First-principles data

Crystal	Space group	Functional	Remark	Density of states within about 0.4 eV of the Fermi level [states/eV per atom]
Mg4Ag5Bi	No. 123	HSE12s	doubtful	0.231